First-principles data

Q: What does r2SCAN give for RbKOs2O8 in I-4m2?
A: The mn* parallel to the (001) plane is 37 m_0 and the effective electron mass in the c direction is 6.2 m_0.

Task: estimate the r2SCAN+rVV10 result for Cs₇O₂Br₃ in I4/mmm.
Answer: mn* parallel to the (001) plane 0.40 m_0 and effective electron mass in the c direction 0.48 m_0

Q: What does r2SCAN give for Rb3CuPd2F9 in C2/m?
A: The effective electron mass in the b direction is 1.8 m_0 and the effective electron mass in the c direction is 2.6 m_0.

Q: What does r2SCAN give for NaCoZnH₆ (sodium cobalt zinc hydride) in P312?
A: The mn* parallel to the (001) plane is 1.0 m_0 and the effective electron mass in the c direction is 0.84 m_0.

Q: What does r2SCAN give for β-K2SO4-type rubidium molybdate?
A: The electron m* (∥ a) is 7.1 m_0, the effective electron mass in the b direction is 12 m_0 and the effective electron mass in the c direction is 14 m_0.

Q: What does r2SCAN give for Hf₂Ni₂InBi intermetallic in I4̄2d?
A: The mn* parallel to the (001) plane is 0.52 m_0 and the effective electron mass in the c direction is 0.66 m_0.

Task: estimate the r2SCAN+U result for Na₃Ca₂MoO₆ (sodium calcium molybdenum oxide) in C2/m.
Answer: electron m* (∥ a) 4.2 m_0, effective electron mass in the b direction 22 m_0 and me* (⊥ ab) 24 m_0

Task: estimate the r2SCAN+rVV10 result for KYCdBr6 in P-31c.
Answer: mn* parallel to the (001) plane 0.71 m_0 and effective electron mass in the c direction 8.5 m_0

Q: What does r2SCAN give for AgPu(PO₄)₂ in P1̄?
A: The effective electron mass along a direction 3° from [010] is 6.5 m_0.

Task: estimate the r2SCAN result for Na₄MoO₅ (sodium molybdenum oxide) in I4.
Answer: mn* parallel to the (001) plane 8.0 m_0 and effective electron mass in the c direction 36 m_0

Task: estimate the r2SCAN result for chromium disilicide (CrSi₂) in Fddd.
Answer: effective electron mass in the c direction 0.37 m_0, electron m* (∥ a) 0.45 m_0 and effective electron mass in the b direction 1.8 m_0
Measurements on CrSi2 (C40, P6222) find an electron mass of 7 m_e (density-of-states, approximate) and an electron mass of 12 m_e (density-of-states).

Task: estimate the r2SCAN result for CaHg(SO₄)₂ in P3̄m1.
Answer: mn* parallel to the (001) plane 0.75 m_0 and effective electron mass in the c direction 1.1 m_0

Task: estimate the r2SCAN result for InMoSbO6 in P42nm.
Answer: mn* parallel to the (001) plane 9.3 m_0 and effective electron mass in the c direction 6.1 m_0

Task: estimate the r2SCAN+U+rVV10 result for Na3MnIn3Br8 in R-3m.
Answer: mn* parallel to the (001) plane 0.66 m_0 and effective electron mass in the c direction 0.54 m_0

Q: What does r2SCAN+rVV10 give for Rb₂BaUSe₄ (rubidium barium uranium selenide) in P2/m?
A: The me* at 2° from a is 1.9 m_0 and the effective electron mass in the b direction is 2.0 m_0.

Task: estimate the r2SCAN+rVV10 result for Bi₂O₂BrCl in P4mm.
Answer: mn* parallel to the (001) plane 0.29 m_0 and effective electron mass in the c direction 0.85 m_0

Q: What does r2SCAN give for CsRb₃Os₂O₈ (cesium rubidium osmium oxide) in P3̄m1?
A: The mn* parallel to the (001) plane is 11 m_0 and the effective electron mass in the c direction is 23 m_0.

Q: What does r2SCAN+rVV10 give for MgHgSeS in R3m?
A: The mn* parallel to the (001) plane is 0.098 m_0 and the effective electron mass in the c direction is 0.16 m_0.

Q: What does r2SCAN+U+rVV10 give for CsPbVI₆ (cesium lead vanadium iodide) in P1?
A: The electron m* at 16° relative to the c axis is 8.1 m_0, the me* (6° from a*) is 11 m_0 and the effective mass of electrons (15° from the normal to the a–c plane) is 15 m_0.

Q: What does r2SCAN+U+rVV10 give for Fe₂GeI₈ in C2/m?
A: The effective electron mass in the c direction is 3.6 m_0, the effective electron mass in the b direction is 17 m_0 and the effective electron mass along a* is 42 m_0.

Task: estimate the r2SCAN+rVV10 result for BaGaAlS₄ (barium gallium aluminum sulfide) in P4/nbm.
Answer: mn* parallel to the (001) plane 0.50 m_0 and effective electron mass in the c direction 0.30 m_0

Q: What does r2SCAN give for KLiHfO₃ (potassium lithium hafnium oxide) in Cmcm?
A: The effective electron mass in the c direction is 0.47 m_0 and the electron m* (∥ a) is 0.76 m_0.

Task: estimate the r2SCAN+rVV10 result for C₆H₉N₃O₅S in Cc.
Answer: effective electron mass in the c direction 7.8 m_0, effective electron mass in the b direction 11 m_0 and effective electron mass along a* 33 m_0

Q: What does r2SCAN+rVV10 give for TlBaUS₄ (thallium barium uranium sulfide) in I4mm?
A: The mn* parallel to the (001) plane is 3.5 m_0.

Q: What does r2SCAN give for Li2GeSeS2 in Cmc21?
A: The effective electron mass in the c direction is 0.64 m_0, the electron m* (∥ a) is 0.82 m_0 and the effective electron mass in the b direction is 1.0 m_0.

Task: estimate the r2SCAN result for Ca₄SeS₃ in P2/c.
Answer: electron effective mass at 2° from [101] 0.42 m_0 and electron effective mass perpendicular to that direction 0.43 m_0

Q: What does r2SCAN give for SrCd(SO₄)₂ in P3̄?
A: The mn* parallel to the (001) plane is 0.63 m_0 and the effective electron mass in the c direction is 0.62 m_0.

Q: What does r2SCAN give for SrCa₂ZnO₄ (strontium calcium zinc oxide) in Cmcm?
A: The electron m* (∥ a) is 0.40 m_0, the effective electron mass in the c direction is 0.41 m_0 and the effective electron mass in the b direction is 0.50 m_0.

Task: estimate the r2SCAN result for Li₄CeSm₃S₈ (lithium cerium samarium sulfide) in R3̄m.
Answer: mn* parallel to the (001) plane 0.54 m_0 and effective electron mass in the c direction 0.60 m_0

Task: estimate the r2SCAN+rVV10 result for C₁₂H₈N₄S₄Zn in C2/c.
Answer: effective electron mass in the b direction 4.1 m_0 and effective electron mass in the c direction 5.0 m_0

Task: estimate the r2SCAN result for TlV3O6(SeO3)2 in P63.
Answer: mn* parallel to the (001) plane 8.9 m_0 and effective electron mass in the c direction 24 m_0

Task: estimate the r2SCAN result for RbBaGaF₆ (rubidium barium gallium fluoride) in P3̄1c.
Answer: mn* parallel to the (001) plane 0.55 m_0 and effective electron mass in the c direction 0.49 m_0